| Crystal | Space group | Functional | Remark | Wavenumber of the most intense infrared band calculated with HSE06 [cm⁻¹] |
|---|---|---|---|---|
| Ga2InTe3 | C2/m | HSE06+D3 | relaxed again to an a axis 7% shorter than its try's, with a line 99% as strong at 173 cm⁻¹ | 182 |
| Fe7O18Ti5 | P1 | DFT-HSE06 | with a line 100% as strong at 489 cm⁻¹ | 279 |